We ran PBEsol on monoclinic NbTaLa2O8 in C2 (-2.25% (100) biaxial strain) and found that its longest center-to-vertex distance in the O coordination polyhedron is 1.939 angstrom and its (100) out-of-plane strain is 1.958 %. We ran r2SCAN on monoclinic Ta2VScO8 in P2 (+3% (001) biaxial strain) and found that its longest center-to-vertex distance in the O coordination polyhedron is 2.209 angstrom and its (001) out-of-plane strain is -2.600 %. We ran PBEsol on triclinic AgV2O6 in P-1 (P = 6 GPa) and found that its longest center-to-vertex distance in the O coordination polyhedron is 2.030 angstrom and its relative volume change is -18.41 %. We ran HSE06 on orthorhombic PtLa4O8 in Cmmm (P = 6 GPa) and found that its longest center-to-vertex distance in the O coordination polyhedron is 2.188 angstrom and its relative volume change is -4.244 %. When monoclinic Zn3MgO4 in Pm (uniaxially strained by -0.75% along [001]) is calculated with PBEsol, the longest center-to-vertex distance in the O coordination polyhedron is 1.990 angstrom and the mean transverse strain ε_trans is 0.272 %. We ran r2SCAN on monoclinic MoSr3O6 in P2_1/c (+1% (100) biaxial strain) and found that its longest center-to-vertex distance in the O coordination polyhedron is 1.947 angstrom and its (100) out-of-plane strain is -1.057 %. When Y2Si2O7 in P21/m (-1% biaxial strain in the (001) plane) is calculated with r2SCAN, the longest center-to-vertex distance in the O coordination polyhedron is 1.680 angstrom and the (001) out-of-plane strain is 0.708 %. We ran HSE06+D3 on orthorhombic selenious anhydride in Pmc2_1 (P = 1 GPa) and found that its longest center-to-vertex distance in the O coordination polyhedron is 1.789 angstrom and its relative volume change is -4.452 %. We ran HSE06 on triclinic Zn3MgCdO5 in P1 (uniaxially strained by +2.4% along [010]) and found that its longest center-to-vertex distance in the O coordination polyhedron is 2.201 angstrom and its mean transverse strain ε_trans is -0.853 %. We ran HSE06+D3 on carbon dioxide phase III (P = 2 GPa) and found that its longest center-to-vertex distance in the O coordination polyhedron is 1.161 angstrom. We ran HSE06 on monoclinic Sn2SeSO10 in C2 (P = 4.5 GPa) and found that its longest center-to-vertex distance in the O coordination polyhedron is 1.912 angstrom and its relative volume change is -6.478 %. When monoclinic C6H4N2O4 in P2_1/c (P = 3 GPa) is calculated with HSE06+D3, the longest center-to-vertex distance in the O coordination polyhedron is 1.223 angstrom and the relative volume change is -12.40 %.